Simulation summary

## O-covered Pt(111) (0.25 ML, fcc sites, 2×2), surface Pt atom (bonded to 9 Pt, and to O of the adsorbate; 1.2 Å below the adsorbate-free surface's top heavy atom) beside reacted acetic acid (split into C2H3O (on O and Pt) and OH (on Pt)), surface coverage 0.94 nm⁻²
r2SCAN+rVV10 results
remark: other products may be lower
shortest Pt-Pt bond distance: 2.76 Å
maximum bond distance r_max(Pt–Pt): 2.83 Å
substrate–adsorbate bond distance d(Pt–O): 2.07 Å